r2SCAN+rVV10 run on HNiO₂ (Pmn2₁) finished: ΔH_f = -1.05 eV per atom [measured: HNiO2 (phase not stated): formation enthalpy -391.2 kJ/mol, or -1.014 eV/atom (298 K)]
DFT (PBEsol) run on ordered Hf₀.₂₅Zr₀.₂₅Ti₀.₅PdCuIn (I4̄2m) finished: ΔH_f = -0.44 eV per atom
DFT-LDA run on MoTa₂Te₆ (C2/m) (remark: doubtful: it includes the strain energy of another functional's geometry) finished: ΔH_f = -0.31 eV per atom
DFT-LDA run on Au₇PtHf (Imm2) (remark: doubtful: it includes the strain energy of another functional's geometry) finished: ΔH_f = -0.21 eV per atom
DFT (PBEsol) run on TaPb₂ScO₆ (P4/mmm) finished: ΔH_f = -2.41 eV per atom
PET-OMat-S (machine-learned potential) run on PdNiCo₂Fe (P1̄), P-1 order with 60% unlike pairs finished: ΔH_f = 0.03 eV per atom
rSCAN run on AsSO (I4/mmm) (remark: doubtful: it includes the strain energy of another functional's geometry) finished: ΔH_f = -0.37 eV per atom
PET-OMAD-S (machine-learned potential) run on Pb2Cd3SnTe6 (P3m1) finished: ΔH_f = -0.30 eV per atom